- HCl adsorbed on amorphous SiO2 with 4.1 OH per nm², coverage 0.69 per nm², intact: ωB97M-V//r2SCAN+rVV10 (remark: the same calculation in r2SCAN+rVV10 missed its lab check; one small patch, and a learned potential made the glass; the surface is metastable, as it has a lower form) energy of adsorption, negative when adsorption is favorable -0.41 eV